* Zn3TeO6 (R3), neutral Zn vacancy (site 3 of 3), 40-atom cell: r2SCAN+D3(BJ)-ATM net spin magnetization integrated over the cell 2 μB, largest atomic spin magnetic moment 0.146 μB
* NaCuO (I4/mmm, tetragonal), neutral Cu monovacancy, supercell of 36 atoms: PBEsol net spin magnetization integrated over the cell 0.977 μB, largest atomic spin magnetic moment 0.160 μB
* Zr3Ge3N8 (R3, rhombohedral), neutral Ge monovacancy, supercell of 28 atoms: revTPSS net spin magnetization integrated over the cell 4 μB, largest atomic spin magnetic moment 0.467 μB
* cadmium chromium selenide (CdCr2Se4) (I4_1/amd, tetragonal), Ga incorporated on the Cd sublattice, substitution level 1/4: r2SCAN (remark: doubtful: the moment doesn't fit the electron count, so bands are partly filled on this k-mesh) net spin magnetization integrated over the cell 24.89 μB, largest atomic spin magnetic moment 3.265 μB
* magnesium gallate (MgGa2O4) (I4_1/amd, tetragonal), Cu incorporated on the Mg sublattice, substitution level 1/4: PBEsol net spin magnetization integrated over the cell 1 μB, largest atomic spin magnetic moment 0.603 μB
* In2GaAlO6 (P-6m2), Cd substituting for Al, 1 in 4: WC (remark: doubtful: a missing or small moment may come from starting with too little spin, or none) net spin magnetization integrated over the cell 0.000 μB, largest atomic spin magnetic moment 0.000 μB
* GeYSbTe4, neutral Sb monovacancy in a sheet, supercell of 28 atoms: rVV10 (remark: doubtful: the moment doesn't fit the electron count, so bands are partly filled on this k-mesh) net spin magnetization integrated over the cell 1.157 μB, largest atomic spin magnetic moment 0.154 μB
* LaTeCl (P4/nmm, tetragonal), Ba incorporated on the La sublattice, dopant: Ba, 25%: r2SCAN (remark: doubtful: the moment doesn't fit the electron count, so bands are partly filled on this k-mesh) net spin magnetization integrated over the cell 0.531 μB, largest atomic spin magnetic moment 0.122 μB
* wurtzite aluminum phosphide (P6_3mc, hexagonal), neutral P interstitial, supercell of 36 atoms: r2SCAN (remark: doubtful) net spin magnetization integrated over the cell 0.500 μB, largest atomic spin magnetic moment 0.079 μB
* Pb4S2SeTe (P2/m, monoclinic), neutral Pb antisite on the S site (site 1 of 2), supercell of 32 atoms: PBEsol (remark: doubtful: the moment doesn't fit the electron count, so bands are partly filled on this k-mesh) net spin magnetization integrated over the cell 1.788 μB, largest atomic spin magnetic moment 0.637 μB
* AlHf2VO8 (I-4, tetragonal), neutral Hf monovacancy (site 1 of 2), supercell of 24 atoms: PBE net spin magnetization integrated over the cell 4 μB, largest atomic spin magnetic moment 0.591 μB
* epsilon-indium monoselenide, P incorporated on the Se sublattice (site 2 of 2), substitution level 1/16: LDA (remark: doubtful: the moment doesn't fit the electron count, so bands are partly filled on this k-mesh) net spin magnetization integrated over the cell 0.516 μB, largest atomic spin magnetic moment 0.097 μB
* Y2GeSiO7 (Cm, monoclinic), Cl incorporated on the O sublattice (site 5 of 5), substitution level 1/21: LDA net spin magnetization integrated over the cell 1 μB, largest atomic spin magnetic moment 0.509 μB
* GeHfO4 (P63mc), Bi substituting for Ge, 1 in 6: PW91 net spin magnetization integrated over the cell 1 μB, largest atomic spin magnetic moment 0.155 μB
* Si2CO6 (C2), N substituting for C, 1 in 4: LDA (remark: doubtful) net spin magnetization integrated over the cell 1 μB
* Ca3In2As4 (Pnnm, orthorhombic), neutral Ca monovacancy (10-fold site), supercell of 36 atoms: optB88-vdW (remark: doubtful) net spin magnetization integrated over the cell 0.171 μB, largest atomic spin magnetic moment 0.025 μB
* cadmium chloride (CdCl2), In incorporated on the Cd sublattice in a sheet, dopant: In, 25%: PBEsol+D3 (remark: doubtful: the moment doesn't fit the electron count, so bands are partly filled on this k-mesh) net spin magnetization integrated over the cell 0.870 μB, largest atomic spin magnetic moment 0.515 μB
* SnGeSiN4 (Pm, monoclinic), neutral Sn monovacancy (site 1 of 2), supercell of 28 atoms: PBE net spin magnetization integrated over the cell 4 μB, largest atomic spin magnetic moment 0.684 μB
* ordered Ge0.5Si0.5O2 (C222_1, orthorhombic), Bi incorporated on the Ge sublattice, substitution level 1/4: r2SCAN net spin magnetization integrated over the cell 1 μB, largest atomic spin magnetic moment 0.259 μB
* rhombohedral Al4C3 (R-3m), N substituting for C (5-fold site), 1 in 12: PBE (remark: doubtful) net spin magnetization integrated over the cell 0.161 μB, largest atomic spin magnetic moment 0.003 μB
* ordered AlP0.5As0.5 (R3m, rhombohedral), neutral As monovacancy, in-plane biaxial strain of +1.2%, (0001) orientation (pseudocubic {111}), 52-atom simulation cell: PBEsol0 net spin magnetization integrated over the cell 1 μB, largest atomic spin magnetic moment 0.116 μB
* wurtzite cadmium telluride, neutral Cd monovacancy, supercell of 36 atoms: r2SCAN+D3(BJ) (remark: doubtful) net spin magnetization integrated over the cell 0.348 μB, largest atomic spin magnetic moment 0.038 μB
* CsKPdBr4 (Pmmm, orthorhombic), neutral Br monovacancy, supercell of 28 atoms: r2SCAN net spin magnetization integrated over the cell 1 μB, largest atomic spin magnetic moment 0.614 μB
* Li4SiO4 (P-1), neutral Li vacancy (site 1 of 4), 54-atom cell: PBEsol net spin magnetization integrated over the cell 1 μB, largest atomic spin magnetic moment 0.160 μB